First-principles data

the reaction cyclo[C(CH2CH3)(O)CCHCHCH]* → cyclo[C(CH2CH3)(O)CCCHCH]* + H* on Ru(10-15) by RPBE//rev-vdW-DF2 → energy barrier for the surface reaction from the adsorbed initial state 0.45 eV
elementary step CH3NCH* + * → CH3N* + CH* on Mo(110) by optB88-vdW//rev-vdW-DF2 (remark: the same calculation in rev-vdW-DF2 missed its lab check) → energy barrier for the surface reaction from the adsorbed initial state 0.75 eV